{"compound": "swedenborgite (Be4NaSbO7)", "method": "r²SCAN", "hole mass (in the ab plane) [m_e]": 9.3, "hole mass (along c) [m_e]": 2.5}
{"compound": "RbMnScSe3", "space_group": "Cmcm", "method": "r2SCAN+rVV10", "hole mass (along b) [m_e]": 1.2, "hole mass (along c) [m_e]": 3.8, "hole mass (along a) [m_e]": 9.2}
{"compound": "CaCsPS4", "space_group": "P21/m, no. 11", "method": "r2SCAN+rVV10", "hole mass (along b) [m_e]": 0.69, "hole mass (at 2° from a) [m_e]": 3.8}
{"compound": "BiSrBSe4", "space_group": "C2/m, no. 12", "method": "r2SCAN+rVV10", "hole mass (along b) [m_e]": 0.29, "hole mass (at 3° from [10−1]) [m_e]": 0.54, "hole mass (at 28° from the normal to the ab plane) [m_e]": 3.8}
{"compound": "BiNdRb2S4", "space_group": "P2/m, no. 10", "method": "r2SCAN+rVV10", "hole mass (along a) [m_e]": 0.33, "hole mass (along b) [m_e]": 2.4, "hole mass (normal to the ab plane) [m_e]": 4.0}
{"compound": "MnPdO4", "space_group": "C2/m", "method": "r2SCAN+U+rVV10", "hole mass (at 3° from a) [m_e]": 1.8, "hole mass (along b) [m_e]": 2.5, "hole mass (at 3° from the normal to the ab plane) [m_e]": 5.8}
{"compound": "ZrBeAcN3", "space_group": "P21/m, no. 11", "method": "r²SCAN", "hole mass (at 5° from the normal to the bc plane) [m_e]": 0.48, "hole mass (at 5° from c) [m_e]": 2.5, "hole mass (along b) [m_e]": 3.9}
{"compound": "Li2KAsSe4", "space_group": "I-42m, no. 121", "method": "r2SCAN+rVV10", "hole mass (in the ab plane) [m_e]": 1.6, "hole mass (along c) [m_e]": 1.5}